Crystal  Symmetry  System  Method  Result
H<sub>2</sub>HgF<sub>4</sub>  C2/m  P = 6 GPa  rVV10  wavenumber of the lowest-lying optical phonon at the Brillouin zone centre (negative if imaginary) 101.0 cm^-1
InAl<sub>2</sub>N<sub>3</sub>  P-3m1  uniaxially strained by +1% along [1-100]  DFT (r2SCAN)  wavenumber of the lowest-lying optical phonon at the Brillouin zone centre (negative if imaginary) 157.8 cm^-1; lattice thermal conductivity (κ<sub>xx</sub> + κ<sub>yy</sub> + κ<sub>zz</sub>)/3 at room temperature 14.19 W/m-K; lattice thermal conductivity perpendicular to the c axis at room temperature 14.96 W/m-K; κ<sub>ph</sub> ∥ c at room temperature 12.65 W/m-K; isotopically pure lattice thermal conductivity κ<sub>pure</sub> at room temperature, averaged over x, y and z 14.20 W/m-K